First-principles data

PBEsol on r²SCAN+rVV10 geometries predicts that ferroelectric orthorhombic (Pca2_1) Hf0.5Zr0.5O2(111) sandwiched between short-circuited Pt(111) electrodes (6 cation planes thick, ordered alloy, fcc Pt strained to fit the film, abrupt single-domain model, polarization counted from cubic fluorite, with Si in place of all the outermost cations at its top interface, polarized toward the top interface) (remark: not checked against measurements; an electrode reconstructed; rough, as the potential in the film isn't linear; an electrode reconstructed in the reference capacitor) has a shift in the top-electrode electron injection barrier, referenced to the stoichiometric interface of -0.56 eV.
RPBE on r²SCAN+rVV10 geometries predicts that a shorted FeCAP made of (001)-oriented Pca21 Hf0.5Zr0.5O2 and W(110) electrodes (down-polarized monodomain film of 8 cation planes, chemically ordered, abrupt contacts, mismatch taken up by straining the bcc W, cubic fluorite as the zero of P, top contact with a complete Al layer replacing the outermost cations and 1/2 O missing per cation replaced) (remark: not checked against measurements) has a shift in the top-electrode electron injection barrier, referenced to the stoichiometric interface of 0.86 eV.
LDA on r²SCAN+rVV10 geometries gives ferroelectric orthorhombic (Pca2_1) Hf0.5Zr0.5O2(111) sandwiched between short-circuited Ir(111) electrodes (6 cation planes thick, ordered alloy, fcc Ir strained to fit the film, abrupt single-domain model, polarization counted from cubic fluorite, with 1/2 N added for each outermost cation at its top interface, polarized toward the top interface) (remark: not checked against measurements) a shift in the top-electrode electron injection barrier, referenced to the stoichiometric interface of 0.03 eV.
r²SCAN+rVV10 predicts that a shorted capacitor of wurtzite Al0.67Sc0.33N (0001) between Mo(110) electrodes (8 cation planes thick, ordered alloy with zigzag chains of the rarer cation, bcc Mo strained to fit the film, single domain, with In in place of all the outermost cations at its top interface, polarized toward the top interface) (remark: not checked against measurements; an interface reacted) has a shift in the top-electrode electron injection barrier, referenced to the stoichiometric interface of -0.32 eV.
TASK on r²SCAN+rVV10 geometries gives a shorted capacitor of wurtzite AlN (0001) between Ti-ended TiN(111) electrodes (8 cation planes thick, rock-salt TiN strained to fit the film, abrupt single-domain model, with 1/3 N removed for each outermost cation at its top interface, polarized away from the top interface) (remark: not checked against measurements; sensitive to spin in the reference capacitor) a shift in the top-electrode electron injection barrier, referenced to the stoichiometric interface of -0.91 eV.
PBEsol on r²SCAN+rVV10 geometries gives a shorted FeCAP made of (001)-oriented Pca21 Hf0.5Zr0.5O2 and Mo(110) electrodes (8 cation planes thick, ordered alloy, bcc Mo strained to fit the film, abrupt single-domain model, polarization counted from cubic fluorite, with Hf in place of all the outermost cations at its top interface, polarized toward the top interface) (remark: not checked against measurements) a shift in the top-electrode electron injection barrier, referenced to the stoichiometric interface of 0.03 eV.
LDA on r²SCAN+rVV10 geometries gives a wurtzite Al0.67Sc0.33N(0001) film sandwiched between Ti-terminated TiN(111) electrodes under short-circuit conditions (8 cation planes thick, ordered alloy with zigzag chains of the rarer cation, rock-salt TiN strained to fit the film, single domain, with In in place of all the outermost cations at its top interface, polarized toward the top interface) (remark: not checked against measurements; the electrode is strained by up to 5.6%; an interface reacted) a shift in the top-electrode electron injection barrier, referenced to the stoichiometric interface of -0.65 eV.
r²SCAN+rVV10 predicts that ferroelectric orthorhombic (Pca2_1) Hf0.5Zr0.5O2(111) sandwiched between short-circuited Rh(111) electrodes (6 cation planes thick, ordered alloy, fcc Rh strained to fit the film, abrupt single-domain model, polarization counted from cubic fluorite, with 1/2 O removed and 1/2 N added for each outermost cation at its top interface, polarized away from the top interface) (remark: not checked against measurements) has a shift in the top-electrode electron injection barrier, referenced to the stoichiometric interface of -0.20 eV.